Simulation summary

At the ωB97X-D3(BJ) level, gaseous CoCp(NCMe) (name: (acetonitrile)(cyclopentadienyl)cobalt) (remark: a ground state's spin is unsure) shows a shortest distance from the central cobalt atom to a ligand carbon atom of 2.210 Å, a maximum centre-to-ligand Co–C distance of 2.258 Å, a d(Co–N) of 1.942 Å and an angle at Co between the Cp ring center and N of 176 deg.